Simulation summary

Within RPBE//rev-vdW-DF2, HCOO adsorbed on the (0001) surface of ruthenium precovered with 1.3 cod per nm² (1.59 nm² cell, cod: 1,5-cyclooctadiene) (remark: the same calculation in rev-vdW-DF2 missed its lab check on clean surfaces; the clean surface's cell may differ in width) is found to have a change in E_ads with respect to the pristine surface (positive = less strongly bound) of 0.00 eV.